Computed values

[LAK + Boltzmann transport with a constant mean free path] La10Si8O3 (space group P6/mmm, no. 191), r²SCAN geometry (remark: not checked against measurements): transverse Lorentz-force magnetoresistance Δρ/ρ (mean over three axes, B × MFP = 100 T nm) = 5.3 %, transverse Lorentz-force magnetoresistance Δρ/ρ (mean over three axes, B × MFP = 1000 T nm) = 100 %, ordinary (orbital) longitudinal magnetoresistance averaged over three axes at a field–mean-free-path product of 100 T nm = 3.0 %, ordinary (orbital) longitudinal magnetoresistance averaged over three axes at a field–mean-free-path product of 1000 T nm = 33 %
[HSE06 + Boltzmann transport with a constant mean free path] SrAl2H2 (space group P-3m1), r2SCAN structure (remark: not checked against measurements; its Fermi surface is small, so slight doping could change this greatly): transverse Lorentz-force magnetoresistance Δρ/ρ (mean over three axes, B × MFP = 100 T nm) = 3.9 %, transverse Lorentz-force magnetoresistance Δρ/ρ (mean over three axes, B × MFP = 1000 T nm) = 230 %, ordinary (orbital) longitudinal magnetoresistance averaged over three axes at a field–mean-free-path product of 100 T nm = 1.3 %, ordinary (orbital) longitudinal magnetoresistance averaged over three axes at a field–mean-free-path product of 1000 T nm = 31 %
[LAK + Boltzmann transport with a constant mean free path] C16 CuAl2, r²SCAN geometry (remark: not checked against measurements): transverse Lorentz-force magnetoresistance Δρ/ρ (mean over three axes, B × MFP = 100 T nm) = 2.3 %, transverse Lorentz-force magnetoresistance Δρ/ρ (mean over three axes, B × MFP = 1000 T nm) = 52 %, ordinary (orbital) longitudinal magnetoresistance averaged over three axes at a field–mean-free-path product of 100 T nm = 1.7 %, ordinary (orbital) longitudinal magnetoresistance averaged over three axes at a field–mean-free-path product of 1000 T nm = 31 %
[LAK + Boltzmann transport with a constant mean free path] Ca3Ir4Ge4 (space group I-43m, no. 217), r²SCAN geometry (remark: not checked against measurements): transverse Lorentz-force magnetoresistance Δρ/ρ (mean over three axes, B × MFP = 100 T nm) = 2.3 %, transverse Lorentz-force magnetoresistance Δρ/ρ (mean over three axes, B × MFP = 1000 T nm) = 64 %, ordinary (orbital) longitudinal magnetoresistance averaged over three axes at a field–mean-free-path product of 100 T nm = 1.5 %, ordinary (orbital) longitudinal magnetoresistance averaged over three axes at a field–mean-free-path product of 1000 T nm = 30 %
[r2SCAN with spin–orbit coupling + Boltzmann transport with a constant mean free path] NbIr (space group Pmma, no. 51), crystal structure from r²SCAN, cell edges b, c, a in order of increasing length (remark: not checked against measurements): transverse Lorentz-force magnetoresistance Δρ/ρ (mean over three axes, B × MFP = 100 T nm) = 2.4 %, transverse Lorentz-force magnetoresistance Δρ/ρ (mean over three axes, B × MFP = 1000 T nm) = 50 %, ordinary (orbital) longitudinal magnetoresistance averaged over three axes at a field–mean-free-path product of 100 T nm = 0.48 %, ordinary (orbital) longitudinal magnetoresistance averaged over three axes at a field–mean-free-path product of 1000 T nm = 8.0 %
[LAK + Boltzmann transport with a constant mean free path] A15 Mo3Ge (space group Pm-3n, no. 223), r²SCAN geometry (remark: not checked against measurements): transverse Lorentz-force magnetoresistance Δρ/ρ (mean over three axes, B × MFP = 100 T nm) = 2.1 %, transverse Lorentz-force magnetoresistance Δρ/ρ (mean over three axes, B × MFP = 1000 T nm) = 37 %, ordinary (orbital) longitudinal magnetoresistance averaged over three axes at a field–mean-free-path product of 100 T nm = 0.31 %, ordinary (orbital) longitudinal magnetoresistance averaged over three axes at a field–mean-free-path product of 1000 T nm = 3.1 %
[r2SCAN with spin–orbit coupling + Boltzmann transport with a constant mean free path] NbSiAs (space group P4/nmm, no. 129), r²SCAN geometry (remark: not checked against measurements): transverse Lorentz-force magnetoresistance Δρ/ρ (mean over three axes, B × MFP = 100 T nm) = 5.0 %, transverse Lorentz-force magnetoresistance Δρ/ρ (mean over three axes, B × MFP = 1000 T nm) = 160 %, ordinary (orbital) longitudinal magnetoresistance averaged over three axes at a field–mean-free-path product of 100 T nm = 1.7 %, ordinary (orbital) longitudinal magnetoresistance averaged over three axes at a field–mean-free-path product of 1000 T nm = 23 %
[LAK + Boltzmann transport with a constant mean free path] BaPdSb2 (space group Cmcm), r2SCAN structure, axes a < c < b (remark: not checked against measurements; without dispersion, so weakly bound layers or chains may lie too far apart): transverse Lorentz-force magnetoresistance Δρ/ρ (mean over three axes, B × MFP = 100 T nm) = 3.6 %, transverse Lorentz-force magnetoresistance Δρ/ρ (mean over three axes, B × MFP = 1000 T nm) = 67 %, ordinary (orbital) longitudinal magnetoresistance averaged over three axes at a field–mean-free-path product of 100 T nm = 1.7 %, ordinary (orbital) longitudinal magnetoresistance averaged over three axes at a field–mean-free-path product of 1000 T nm = 25 %
[r2SCAN with spin–orbit coupling + Boltzmann transport with a constant mean free path] L12 TiIr3 (space group Pm-3m, no. 221), r²SCAN geometry (remark: not checked against measurements): transverse Lorentz-force magnetoresistance Δρ/ρ (mean over three axes, B × MFP = 100 T nm) = 0.63 %, transverse Lorentz-force magnetoresistance Δρ/ρ (mean over three axes, B × MFP = 1000 T nm) = 27 %, ordinary (orbital) longitudinal magnetoresistance averaged over three axes at a field–mean-free-path product of 100 T nm = 0.23 %, ordinary (orbital) longitudinal magnetoresistance averaged over three axes at a field–mean-free-path product of 1000 T nm = 5.5 %
[r2SCAN + Boltzmann transport with a constant mean free path] LaZnSn (space group P63/mmc), r2SCAN structure (remark: not checked against measurements): transverse Lorentz-force magnetoresistance Δρ/ρ (mean over three axes, B × MFP = 100 T nm) = 1.4 %, transverse Lorentz-force magnetoresistance Δρ/ρ (mean over three axes, B × MFP = 1000 T nm) = 73 %, ordinary (orbital) longitudinal magnetoresistance averaged over three axes at a field–mean-free-path product of 100 T nm = 0.18 %, ordinary (orbital) longitudinal magnetoresistance averaged over three axes at a field–mean-free-path product of 1000 T nm = 6.7 %
[r2SCAN + Boltzmann transport with a constant mean free path] LaPt2B2C (space group I4/mmm), r2SCAN structure (remark: not checked against measurements): transverse Lorentz-force magnetoresistance Δρ/ρ (mean over three axes, B × MFP = 100 T nm) = 1.7 %, transverse Lorentz-force magnetoresistance Δρ/ρ (mean over three axes, B × MFP = 1000 T nm) = 32 %, ordinary (orbital) longitudinal magnetoresistance averaged over three axes at a field–mean-free-path product of 100 T nm = 0.70 %, ordinary (orbital) longitudinal magnetoresistance averaged over three axes at a field–mean-free-path product of 1000 T nm = 20 %
[r2SCAN with spin–orbit coupling + Boltzmann transport with a constant mean free path] NiSb3 (space group Im-3), r2SCAN structure (remark: not checked against measurements): transverse Lorentz-force magnetoresistance Δρ/ρ (mean over three axes, B × MFP = 100 T nm) = 2.9 %, transverse Lorentz-force magnetoresistance Δρ/ρ (mean over three axes, B × MFP = 1000 T nm) = 44 %, ordinary (orbital) longitudinal magnetoresistance averaged over three axes at a field–mean-free-path product of 100 T nm = 1.1 %, ordinary (orbital) longitudinal magnetoresistance averaged over three axes at a field–mean-free-path product of 1000 T nm = 14 %